First-principles data

Formula, System, Theory, Remark, Result
PH3/(2×2)-O/Ir(111) with a quarter monolayer of fcc-site O, molecularly adsorbed at 0.98 per nm², r2SCAN+rVV10, "at best metastable, as a reacted form is lower in r2SCAN+rVV10", shortest bond length between an P atom of the adsorbate and an Ir atom of the surface 2.24 angstrom; largest adsorption-induced change in P-H bond length -0.010 angstrom
PH2* on Al/Ir-terminated IrAl(110), -, rev-vdW-DF2, -, closest P(ads)–Ir(surf) contact 2.32 angstrom; closest P(ads)–Al(surf) contact 2.91 angstrom; P-H bond length of the adsorbed species 1.43 angstrom